Within r2SCAN+rVV10 with the RPA's correction, the neutral V_Te defect in RbInTe2 [I4/mcm, tetragonal] is found to have an energy of a vacancy of Te with the RPA's correction of 2.47 eV.
Within r2SCAN+rVV10 with the RPA's correction, the neutral V_Te defect in Ga4SnSb2Te [I-42m, tetragonal] is found to have an energy of a vacancy of Te with the RPA's correction of 3.69 eV.